We ran GGA-PBE on rhombohedral Al₂SeS [R3m, #160] (at 4.5 GPa) and found that its electron effective mass is 0.39 m_e.

When orthorhombic hafnium zirconium oxide HfZr₃O₈ [Amm2, #38] (uniaxially strained by +1% along [100]) is calculated with GGA-PBE (remark: doubtful), the hole mass (harmonic mean over directions) is 1.204 m_e.

When MgIr2O4 [Fd-3m] is calculated with GGA-PBEsol (remark: doubtful), the hole mass (harmonic mean over directions) is 5.657 m_e.

When orthorhombic NbSi₃C₂Ge₂ [Amm2, #38] is calculated with GGA-PBE (remark: doubtful: it includes the strain energy of another functional's geometry), the formation energy is 0.29 eV/atom.